Simulation summary

Calculations on N on C's site next to O on C's site in C (space group Fd-3m) (charge +1, C3v symmetry) with RPBE at r2SCAN's lattice yield a mean distance from N to 3 C neighbours (for the defect's N) of 1.457 Å and a mean distance from O to 3 C neighbours (for the defect's O) of 1.518 Å.